Computed values

Cs$_2$ReCl$_5$F [No. 107]
functional: r²SCAN+rVV10
T$_N$: 7.6 K
mean-field ordering temperature: 19 K
T$_{CW}$: -33 K
magnon energy bandwidth: 4.5 meV
maximum magnon propagation speed: 3.4 km/s